Computed values

Ca at the Al position neighboring La at the Al position in alpha-alumina (in its lowest form at each charge) was studied in DD-r2SCAN (remark: the supercell may bias an open shell's anisotropy; not checked against measurements), where its lowest eigenvalue of the elastic dipole tensor in charge state 0 (positive for lattice expansion) equals 32.7 eV, its intermediate principal elastic dipole component, charge 0 (sign convention: positive = expansive) equals 53.6 eV and its elastic dipole tensor, max. principal value (q = 0, > 0 for expansion) equals 62.3 eV.